Computed values

crystal  space group  functional  mean bond length between the Pt site and its 6 nearest neighbours [angstrom]
TiWPt2Si4  P2/m, monoclinic  DFT-r2SCAN  2.506
Ca2RuPtO6  C2/m  DFT-r2SCAN  2.039